[binary-encounter-Bethe (BEB) theory on Hartree-Fock orbitals with an ωB97M-V threshold] gaseous Zr(OMe)4(NCMe), name: (acetonitrile)tetramethoxozirconium (remark: not checked against measurements): Maxwellian electron-impact ionization rate coefficient at Te = 2 eV = 6e-16 m³/s, Maxwellian electron-impact ionization rate coefficient at Te = 3 eV = 4.7e-15 m³/s, Maxwellian electron-impact ionization rate coefficient at Te = 5 eV = 3.1e-14 m³/s, Maxwellian electron-impact ionization rate coefficient at Te = 10 eV = 1.7e-13 m³/s
[DFT-r2SCAN] TaSi2 [P6222], Cl migration by the interstitial mechanism, at the highest saddle for diffusion within the (001) plane, Cl next to 2 Si and 3 Ta, host Si displaced off the lattice sites: Cl LVM energy (lowest of 3 modes, fixed host) = 19 meV, ħω_2 of Cl in the frozen host (ω1 ≤ ω2 ≤ ω3) = 36 meV, highest of the three localised-mode energies of chlorine (frozen host) = 57 meV
[RPBE] a single Mg adatom on Au(100) (remark: the same calculation in r2SCAN+rVV10 missed its lab check on metal adatoms): adatom adsorption energy E_ads (gas-phase atom as zero, negative if bound) = -2.034 eV
[TASK] Si_Ga near the Al2O3/GaN(0001) interface, 3.5 Å into the GaN from interface 1, the Ga face, (0001), of GaN against Al2O3 (remark: one site in one model; shallow levels aren't counted): charge state stable throughout the band gap of GaN = 1 e
[DFT-HSE06] monoclinic hafnium dioxide [P2_1/c], La-H pair (La(Hf)–H(i)), in its lowest form at each charge (remark: not checked against measurements): relaxation volume of the defect with charge 0 = 14.3 Å³, slope of the defect formation energy versus biaxial strain in the (001) plane (tensile positive) for charge state 0 = -299 meV/%, ∂E_form/∂ε for [100] uniaxial loading with free lateral relaxation, tensile strain positive, charge 0 = -94 meV/%
[DFT-r2SCAN] Ni2Al3 [P-3m1], Ga migration by the vacancy mechanism, on Al's site, paired with a vacancy of Al (remark: this method missed its lab check; an upper bound): Ea for diffusion at constant cv = 0.73 eV
[DD-r2SCAN] β-Ga2O3 [C2/m], Sb on Ga's site, on the Ga site with 6 O neighbours at a mean 2.00 Å, net spin 1 μB at charge +1 and 0 μB at charge 0 (remark: one charge is never the lowest (negative U); such values missed their lab check): vertical transition energy for radiative electron capture, initial charge state +1 = 0.25 eV, vertical photoionization energy for electron emission from charge state 0 = 2.79 eV
[HSE06 ΔSCF on r2SCAN+rVV10 geometries] a-SiO2 (4.1 OH/nm²), C atom (in a molecule with no bond to the surface; bonded to 2 H and 2 C; one of 2 alike) of intact adsorbed BuNH2, coverage 0.69 per nm² (remark: not checked against measurements; one small patch, and a learned potential made the glass; the surface is metastable, as it has a lower form): core-level C 1s binding-energy shift (relative to C bonded to 2 H and 2 C in gaseous BuNH2, a mean over 2 such atoms) = -0.62 eV
[ωB97M-V//ωB97X-D3(BJ)] gas-phase dissociation AsH(OiPr)2⁺ → AsH(OiPr) + OiPr⁺ (rearranged) (remark: not checked against measurements): E_diss at 0 K = 0.12 eV
[optB88-vdW//rev-vdW-DF2] CH2CHCH* fragmentation step giving C2H2* + CH2* on a CoSi2(110) slab with an Co/Si mixed termination (remark: the same calculation in rev-vdW-DF2 missed its lab check): activation energy from the adsorbed reactant = 1.28 eV
[ωB97M-V//ωB97X-D3(BJ)] gas-phase dissociation AsH2(hmds) → AsH2 + hmds, hmds: bis(trimethylsilyl)amido (remark: not checked against measurements): bond strength (BDE, 0 K) = 2.91 eV
[DFT-r2SCAN] rhombohedral lanthanum aluminum oxide, F-H pair (F(O)–H(i)), charge 0, C1 symmetry, atom: the defect's F, with 1 Al, 1 H and 2 La as neighbours: Einstein frequency along the stiffest axis (all other atoms fixed) = 444 cm^-1, Einstein wavenumber along the intermediate principal axis (all other atoms fixed) = 401 cm^-1, Einstein-oscillator wavenumber ν̃_E for one atom vibrating along its axis of smallest force constant in an otherwise rigid lattice = 323 cm^-1
[r2SCAN on HSE06 geometries] wurtzite AlN [P63mc], Ga on Al's site next to Zn on Al's site, charge +1, spin 1, about Cs symmetry, nucleus: Ga with 4 N at 1.92 to 1.98 Å, part of the defect, 4.93 Å from the atom with the most spin (remark: the isotropic part lacks core polarization; in a test radical the isotropic part was over 25% off the all-electron value): A_iso(⁶⁹Ga) = -42.6 MHz, b(⁶⁹Ga) (axial hf term, A∥ = a + 2b) = 1.27 MHz
[LAK on r2SCAN geometries] a-GaZnO (Ga:Zn = 5:1), Zn atom (bonded to 4 O and 1 H; to 4 O without the defect; 1.74 Å from the defect) at an O vacancy holding two H (charge 0; as two H on metals; the missing O was bonded to 3 Ga; nearest metals Ga at 1.8 Å, Ga at 2.1 Å, Ga at 2.2 Å, Ga at 3.1 Å and Zn at 3.4 Å) (remark: such values missed their lab check; a learned potential made the glass): ⁶⁷Zn NQCC (C_Q) = 18.3 MHz
[ωB97M-V/SMD//B3LYP-D4] aqueous reaction with reactants NH2OH and GeH(GeH3)3 and products Ge(GeH3)3(ONH2) and H2, undissociated molecules at 1 mol/L in pure water, no explicit solvent (remark: checked against only a few measurements): Gibbs free energy of reaction at 25 °C = 13.7 kJ mol⁻¹, electronic reaction energy ΔE = 16.4 kJ mol⁻¹
[DFT-r2SCAN] elemental silicon-I, Au-Ga pair (AuSi–GaSi), net spin 1 μB at charge +1 and 2 μB at charge 0 (remark: the spin is unsure): configuration-coordinate difference ΔQ between the q = +1 and q = 0 equilibrium geometries = 1.02 amu^½ Å, maximum atomic displacement between charge states +1 and 0 = 0.05 Å